Computed values

| compound | symmetry | method | net moment [μB/atom] |
|---|---|---|---|
| CrSnSbO6 | P42nm, no. 102 | r2SCAN+U | 0.00 |
| RaSrMn2O6 | P63/mmc, no. 194 | r2SCAN+U | 0.00 |
| K3Ca2PuO6 | C2/m, no. 12 | r²SCAN | 0.00 |
| Cu3(SeO3)2I2 | C2/m | r2SCAN+rVV10 | 0.00 |